DFT results

CsAuCl₄ (cesium tetrachloroaurate(III)) in #15 by r2SCAN+rVV10 shifted to the HSE06 gap → RI (long-wavelength limit) 1.92, high-frequency relative permittivity 3.68, index of refraction n for 589 nm light 2.01, zero-frequency electronic birefringence Δn(0) 0.256, double refraction for 589 nm light 0.324, reciprocal dispersive power 12